Calculated properties

Task: estimate the PBE result for the (100) face of CoNiCu (C2/m, #12) (12.2 Å thin film) (remark: doubtful: it includes the strain energy of another functional's geometry).
Answer: surface energy 2.13 J/m2

Q: What does LDA give for the (0001) face of ScInO₃ (R-3, #148) (9.6 Å thin film) (remark: doubtful: it includes the strain energy of another functional's geometry)?
A: The surface energy is 1.44 J/m2.

Q: What does optB86b-vdW give for the (11-20) face of Sn₂SSe (R-3m, #166) (6.2 Å thin film) (remark: doubtful: it includes the strain energy of another functional's geometry)?
A: The surface energy is 0.64 J/m2.

Q: What does PET-OMat-S (machine-learned potential) give for the (001) face of iridium ditelluride (Pa-3, #205) (6.5 Å thin film)?
A: The surface energy is 0.38 J/m2.